First-principles data

r²SCAN predicts that ZnZr₅Sb₃ (P6₃/mcm, hexagonal) has a mass density of 7.80 g cm⁻³, an energy above the convex hull of competing phases of -65 meV atom⁻¹, an E_coh per atom of 4.99 eV per atom and an electronic DOS g(EF) of 0.42 per eV per atom.

r2SCAN+rVV10 gives the Al₆ON₅Cl (010) surface (Cc, monoclinic) an E_surf of 1.79 J m⁻².

r2SCAN+rVV10 gives Ta₉S (P4/nmm, tetragonal) a mass density of 15.65 g cm⁻³, an energy above the convex hull of competing phases of 23 meV atom⁻¹, an E_coh per atom of 8.03 eV per atom and an electronic DOS g(EF) of 0.97 per eV per atom.

r2SCAN+rVV10 gives As₂TeSe₂ (Pnma, orthorhombic) a heat of formation of -0.04 eV per atom.